{"compound": "amorphous Bi53Zr38Ti9 oxide", "method": "r2SCAN with HSE06's shift", "remark": "a learned potential made the glass", "calculated Tauc gap energy E_T [eV]": 3.45, "index of refraction (n) for 633 nm light": 2.343}